DFT results

| Formula | Space group | Method | Shear modulus [GPa] | Young's modulus [GPa] | Poisson ratio | Density [g/cm³] | Hydrostatic bulk modulus [GPa] | Universal anisotropy index |
|---|---|---|---|---|---|---|---|---|
| ErCd2 | #191 | r2SCAN | 35.8 | 90.7 | 0.27 | 9.21 | 62.2 | 0.36 |